gamma-TiCu (P4/nmm), at 600 K / r2SCAN / cubic force at classical thermal amplitudes (% of harmonic): 19 / % of heat-carrying phonon scattering from 4ph processes: 16 / percentage of lattice thermal conductivity from wave-like tunnelling: 4
Ge4TeSe3 (Pmn21) / r2SCAN+rVV10 (remark: has imaginary modes) / lowest phonon frequency ω_min (imaginary shown as negative): -59 1/cm / maximum phonon wavenumber: 203 1/cm / highest LO phonon frequency at Γ: 193 1/cm